Simulation summary

Crystal, Symmetry, Theory, Result
Br1 I4 Rb1, P-1, r2SCAN+rVV10, principal component of the electric field gradient at the rubidium site -2.70 ×10²¹ V/m²; Rb quadrupolar asymmetry parameter ηQ 0.22; Rb quadrupolar coupling constant CQ (absolute value) 8.73 MHz; highest Rb NQR frequency 4.40 MHz; principal component of the electric field gradient at the bromine site -29.6 ×10²¹ V/m²; Br quadrupolar asymmetry parameter ηQ 0.37
Ir3 Rh3 Sc2, Pmmm, r2SCAN, shear modulus 108 GPa; Young's modulus (Y) 280 GPa; lateral contraction ratio ν 0.30; density ρ 13.6 g/cm^3; incompressibility K 234 GPa; elastic anisotropy (universal index) 0.93
SrRu2Zn2B, P4/mmm, r2SCAN, ε1 at 633 nm 4.5; ε2 at 633 nm 8.0
Al2 Ba1, Imma, r2SCAN, interband contribution to ε2 at 3 eV 19; interband contribution to ε2 at 5 eV 3.4